Simulation summary

Q: What does DFT-HSE06 give for tetragonal N3RbZr2 (I4/mmm)?
A: The formation energy from the elements is -1.35 eV/atom.

Task: estimate the DFT-PBEsol result for tetragonal Ga5LaPb (P4/nmm).
Answer: formation energy from the elements -0.34 eV/atom

Task: estimate the DFT-PBEsol result for monoclinic O16P4PbSn3 (P2_1).
Answer: formation energy from the elements -2.04 eV/atom

Task: estimate the DFT-r2SCAN result for orthorhombic K2PtTe2 (Immm).
Answer: formation energy from the elements -0.96 eV/atom

Task: estimate the r2SCAN+rVV10 result for tetragonal KMgNaSe4Sn (I-4).
Answer: formation energy from the elements -1.11 eV/atom

Q: What does DFT-r2SCAN give for monoclinic OsTe3Zr5 (C2/m)?
A: The formation energy from the elements is -0.76 eV/atom.

Task: estimate the DFT-r2SCAN result for Sr3Ir2O7 (C2/c).
Answer: formation energy from the elements -2.02 eV/atom

Q: What does DFT-r2SCAN give for tetragonal Ge3Ir2PtRb2 (P-42m)?
A: The formation energy from the elements is -0.41 eV/atom.

Q: What does DFT-r2SCAN give for monoclinic Bi7Cu8GeS16 (Pm)?
A: The formation energy from the elements is -0.35 eV/atom.

Q: What does DFT-r2SCAN give for SrAl2ThO6 (I4/mmm)?
A: The formation energy from the elements is -3.55 eV/atom.

Task: estimate the DFT-r2SCAN result for hexagonal Co3Ni2Re (P-62m).
Answer: formation energy from the elements 0.05 eV/atom

Q: What does r2SCAN+U give for Mn3In3SnSbO12 (R3)?
A: The formation energy from the elements is -1.93 eV/atom.

Task: estimate the DFT-r2SCAN result for cubic CuSnY (F-43m).
Answer: formation energy from the elements -0.68 eV/atom

Q: What does DFT-r2SCAN give for orthorhombic ordered In0.25Ga0.25Al0.5P (Pmn2_1)?
A: The formation energy from the elements is -0.58 eV/atom.

Task: estimate the r2SCAN+U result for O1-nickel dioxide.
Answer: formation energy from the elements -0.69 eV/atom

Task: estimate the DFT-PBEsol result for BaZr2Ru3 (P4/mmm).
Answer: formation energy from the elements -0.17 eV/atom

Q: What does DFT-r2SCAN give for langasite-type lanthanum gallogermanate?
A: The formation energy from the elements is -2.63 eV/atom.

Task: estimate the DFT-r2SCAN result for monoclinic ZrO2 (P21/c).
Answer: formation energy from the elements -3.74 eV/atom
When it is measured, the formation enthalpy is -1080 kJ/mol, or -3.73 eV/atom (monoclinic, 298 K).

Task: estimate the DFT-r2SCAN result for tetragonal AgCdCuSe4Si (I-4).
Answer: formation energy from the elements -0.47 eV/atom

Q: What does DFT-r2SCAN give for tetragonal As2CaNi2 (I4/mmm)?
A: The formation energy from the elements is -0.73 eV/atom.

Task: estimate the DFT-r2SCAN result for cubic Al2CoRu (Fm-3m).
Answer: formation energy from the elements -0.64 eV/atom

Task: estimate the DFT-HSE06 result for K6Si2H5S4F (C2).
Answer: formation energy from the elements -0.99 eV/atom

Q: What does r2SCAN+rVV10 give for orthorhombic ordered Cd0.75Zn0.25O (Pmn2_1)?
A: The formation energy from the elements is -1.37 eV/atom.

Q: What does DFT-r2SCAN give for Al2C (R-3m)?
A: The formation energy from the elements is -0.03 eV/atom.

Q: What does r2SCAN+rVV10 give for rhombohedral BiLa3Se3 (R3c)?
A: The formation energy from the elements is -2.04 eV/atom.

Q: What does DFT-r2SCAN give for tetragonal NaPd5Ta (P4/mmm)?
A: The formation energy from the elements is -0.19 eV/atom.

Task: estimate the DFT-HSE06 result for cubic Ba2IrO6Ta (Fm-3m).
Answer: formation energy from the elements -2.52 eV/atom

Q: What does DFT-r2SCAN give for trigonal LaSn4Te2 (P-3m1)?
A: The formation energy from the elements is -0.63 eV/atom.

Task: estimate the r2SCAN+rVV10 result for cubic Mg12RhTe16Zn3 (I-43m).
Answer: formation energy from the elements -0.82 eV/atom

Task: estimate the DFT-r2SCAN result for cubic NSc3Zr (Pm-3m).
Answer: formation energy from the elements -0.68 eV/atom

Task: estimate the DFT-HSE06 result for LaAgAlTaO6 (F-43m).
Answer: formation energy from the elements -2.72 eV/atom

Q: What does DFT-r2SCAN give for orthorhombic Be2MgTe3 (Cmc2_1)?
A: The formation energy from the elements is -0.63 eV/atom.